Simulation summary

Formula & Symmetry & Case & Theory & Remark & Result \\
\hline
Pt$_{2}$GeSi & Cm, monoclinic & - & HSE06 hybrid DFT & - & theoretical band gap 0.00 eV \\
CaKClBr$_{2}$ & Cmcm, orthorhombic & - & DFT-LDA & - & heat of formation -2.39 eV/atom \\
SiSn & Amm2 & - & GFN1-xTB (tight binding) & without LO-TO splitting & maximum zone-center phonon frequency (no LO-TO splitting) 447 cm⁻¹ \\
InNaRb$_{2}$I$_{4}$ & P2/m, monoclinic & - & PET-OMAD-S+D3(BJ) (machine-learned potential) & without LO-TO splitting & maximum zone-center phonon frequency (no LO-TO splitting) 126 cm⁻¹ \\
CdGeTeO$_{6}$ & P312, trigonal & - & DFT-LDA & - & hole conductivity effective mass (directional harmonic mean) 1.043 m₀ \\
Al3GaP2As2 & Amm2 & +1.6% uniaxial strain along [100] & DFT (PBEsol) & doubtful & ε(0) 11.8 \\
Na$_{2}$Rb$_{4}$AsP & P-6m2, hexagonal & in the K$_{4}$Na$_{2}$AsP lattice & PET-OMat-S+D3(BJ) (machine-learned potential) & - & minimum optical phonon frequency ω$_{min}$ at the Γ point (imaginary modes negative) 54.06 cm⁻¹ \\
InAg$_{2}$Ni & I4/mmm, tetragonal & - & r2SCAN meta-GGA & - & N(E) within ~0.2 eV of E$_{F}$ 0.425 states/eV per atom \\
PdNiMg$_{2}$ & Fm-3m, cubic & in the Mg$_{2}$NiCu lattice & optPBE-vdW & without LO-TO splitting & maximum zone-center phonon frequency (no LO-TO splitting) 302 cm⁻¹ \\
Ti5Ru & Cmmm & - & HSE06 hybrid DFT & - & heat of formation -0.31 eV/atom \\
W$_{2}$CSi & Pmn2$_{1}$, orthorhombic & - & HSEsol+SOC & - & mean atomic volume 12.6 Å^3/atom \\
dititanium oxide & Cmcm, orthorhombic & - & r2SCAN meta-GGA & - & mean atomic volume 12.0 Å^3/atom \\
coloradoite (mercury telluride) & - & biaxially strained by -3% in the (001) plane & BEEF-vdW & - & strain energy 6.580 meV per atom; mean biaxial stress (tension positive) -0.949 GPa \\
Hf2TiS6 & P-3m1 & - & rev-vdW-DF2 & without LO-TO splitting & maximum zone-center phonon frequency (no LO-TO splitting) 347 cm⁻¹ \\
SnLi$_{2}$K$_{2}$Te$_{4}$ & C222, orthorhombic & - & DFT (PBEsol) & doubtful & ε(0) 12.6 \\
Ni$_{2}$YCa & P4/mmm, tetragonal & - & BLYP & - & N(E) within ~0.2 eV of E$_{F}$ 0.568 states/eV per atom; mean carrier speed at the Fermi energy 4.740 10⁵ m/s \\
Ti3Au2Pb & P4/mmm & - & DFT (PBEsol) & - & N(E) within ~0.4 eV of E$_{F}$ 1.140 states/eV per atom; spin polarization near the Fermi level 3.02 %; maximum phonon frequency at Γ (simulation cell) 243.5 cm⁻¹; maximum local spin moment 0.641 μ_B \\
InSrN & P4/nmm, tetragonal & - & WC & doubtful: it includes the strain energy of another functional's geometry & heat of formation -0.55 eV/atom \\
SnGa$_{2}$ZnAs$_{4}$ & I-42m, tetragonal & - & vdW-DF3-opt1 & - & heat of formation -0.26 eV/atom \\
In5NP2As2 & R3m & -2.4% biaxial strain in the (0001) plane & r2SCAN50 & - & theoretical band gap 1.30 eV \\
InRu$_{3}$Sc$_{2}$ & Cmmm, orthorhombic & - & OFR2 & - & heat of formation -0.36 eV/atom \\
SnLa$_{4}$P & P4/mmm, tetragonal & - & HSE06 hybrid DFT & doubtful: it includes the strain energy of another functional's geometry & heat of formation -0.82 eV/atom \\
Mg3HfZr2N6 & C2/m & - & r2SCAN meta-GGA & - & mean atomic volume 11.4 Å^3/atom \\
SnPb$_{2}$CaTe$_{4}$ & P2/m, monoclinic & - & SevenNet-l3i5 (machine-learned potential) & - & heat of formation -0.68 eV/atom \\